| formula | case | method | remark | energetically favored charge state with the Fermi level at the top of the valence band of amorphous InGaZnO<sub>4</sub> [e] | stable defect charge for the Fermi level at the bottom of the conduction band of amorphous InGaZnO<sub>4</sub> [e] |
|---|---|---|---|---|---|
| O vacancy with 2 neighboring O replaced by 2 N, near the a-SiO<sub>2</sub>/a-InGaZnO<sub>4</sub> interface | a-InGaZnO<sub>4</sub> side of interface 1, d = 1.3 Å | TASK | one site in one model; shallow levels aren't counted; the defect moves or rebonds away from this site; a nearby site is lower; a lower state of another sort isn't counted; includes a wider rearrangement of the stack | 4 | 0.00 |
| O vacancy decorated with NH near the interface of amorphous Al<sub>2</sub>O<sub>3</sub> on amorphous InGaZnO<sub>4</sub> | a-Al<sub>2</sub>O<sub>3</sub> side of interface 1, d = 5.1 Å | HISS | one site in one model; shallow levels aren't counted | 2 | 0.00 |